{"compound": "orthorhombic Ru2PtNi", "space_group": "Cmmm", "system": "ε_biax = +1.6% in the (100) plane", "method": "LAK", "volume per atom [A^3/atom]": 14.2}
{"compound": "tetragonal Sr2Ag", "space_group": "I4/mmm", "method": "GGA-PBEsol", "ρ_ph(300 K) in the ab plane [μΩ cm]": 21.92, "c-axis resistivity due to electron-phonon scattering at room temperature [μΩ cm]": 19.41, "EPC constant λ": 0.284, "electronic mean free path at room temperature [nm]": 9.041}
{"compound": "α-NaFeO2-type SrHfN2", "method": "GGA-PBEsol", "volume per atom [A^3/atom]": 14.0}
{"compound": "rhombohedral MgHfN2", "space_group": "R-3m", "system": "uniaxially strained by -1% along [0001]", "method": "DD-PBE0", "computed lowest direct bandgap [eV]": 3.274}
{"compound": "Z-phase NbCrN", "system": "+2% strain along the [001] axis, no transverse cell relaxation", "method": "MACE-MPA-0 (machine-learned potential)", "lowest optical phonon frequency at Γ (imaginary shown as negative) [cm^-1]": 117.5}
{"compound": "monoclinic gadolinium pyrosilicate", "space_group": "C2/m", "system": "ε_biax = +0.75% in the (100) plane", "method": "mTASK", "magnetization M [Bohr magnetons per atom]": 1.27}
{"compound": "rhombohedral InGa4As3Sb2", "space_group": "R3m", "method": "SevenNet-l3i5 (machine-learned potential)", "elastic stiffness c44 [GPa]": 20.06, "Poisson's ratio ν_H in the Hill approximation": 0.288, "Vickers hardness H_V from an empirical formula [GPa]": 3.344, "longitudinal sound velocity v_l (polycrystalline) [km/s]": 3.756, "aggregate shear-wave velocity V_S [km/s]": 2.048, "Debye temperature (elastic) [K]": 226.4}
{"compound": "tetragonal CuCd2AlSe4", "space_group": "I-42m", "method": "PET-OMat-S (machine-learned potential)", "lowest optical phonon frequency at Γ (imaginary shown as negative) [cm^-1]": 49.24, "Tr(κ_L)/3 at room temperature [W/m-K]": 3.069, "lattice thermal conductivity perpendicular to the c axis at room temperature [W/m-K]": 3.082, "lattice thermal conductivity κ_L along c at room temperature [W/m-K]": 3.042, "Tr(κ_L)/3 at room temperature with zero isotopic mass variance [W/m-K]": 3.092}